We ran PET-OMat-S (machine-learned potential) on rhombohedral GaAlAsSb (space group R3m) and found that its lowest optical phonon at the zone centre (negative if imaginary) is 56.42 cm⁻¹.

We ran optB88-vdW on SbI3Cl8 (space group P-1) (-0.5% uniaxial strain along [100]) (remark: doubtful) and found that its hole mass (harmonic mean over directions) is 2.956 m_e.